DFT results

formula & symmetry & functional & result \\
\hline
Mn3Ni & P-4m2 & r²SCAN, by a search for non-collinear orders & total magnetic moment allowing for noncollinear order 0.00 μB per formula unit \\
Gd3Ni2Pb & Cmcm & r2SCAN & density 9.23 g/cm^3; E_hull (compound itself excluded from the hull) 71 meV per atom; cohesive energy (E_coh) 4.45 eV/atom; total density of states (TDOS) at EF 0.49 per eV per atom \\